crystal  symmetry  system  theory  remark  result
Ga2Al3ScN6  P3m1, no. 156  -  HSE06  -  lowest optical phonon frequency at Γ (imaginary shown as negative) 77.77 cm-1
TiSi2C3  P63mc  +2% uniaxial strain along [0001]  PET-MAD-S 1.6 (machine-learned potential)  -  E_strained − E_unstrained 5.332 meV per atom; σ (uniaxial, tension positive) 7.754 GPa
Cu2Sc3Mg3  P-62m, no. 189  -  HSE06  without LO-TO splitting  highest phonon wavenumber at q = 0 (without LO–TO splitting) 283 cm-1
Mg2Cd3STe4  R3m, no. 160  -  AK13  -  theoretical bandgap 1.7 eV